Simulation summary

* CdZnSe$_2$ (space group R3m, No. 160): PBEsol lowest optical phonon frequency at Γ (imaginary shown as negative) 40.73 1/cm